(31-43) TB in WC (WC type) by r²SCAN => minimum C-C separation 1.47 Å, minimum C-W distance 2.12 Å, minimum W-W separation 2.57 Å
Hf2Ag in #139 by RPBE + Boltzmann transport with electron-phonon scattering (remark: the same calculation in r2SCAN missed its lab check) => electron-phonon resistivity at 295 K along [100] 20.7 micro-ohm cm, ρc(295 K), phonon-limited 19.5 micro-ohm cm, phonon-limited ρ (295 K, from direction-averaged σ) 20.3 micro-ohm cm, phonon-limited electron mean free path at 295 K, calculated as ρλ divided by the phonon-limited resistivity 10.2 nm
loss of one Cl atom from adsorbed SiHCl2 to the surface, forming SiHCl* and Cl*, on Si-terminated NiSi2(111) by r2SCAN+rVV10//rev-vdW-DF2 (remark: the same calculation in rev-vdW-DF2 missed its lab check) => energy barrier for the surface reaction from the adsorbed initial state 0.84 eV
ZnSe in F-43m, slip by 1/2[1-10] on (111), in the shuffle set, under 2% tensile biaxial strain in the plane by LDA on r2SCAN geometries (remark: not checked against measurements) => γ_usf, relaxed parallel as well as perpendicular to the slip plane 781 mJ/m²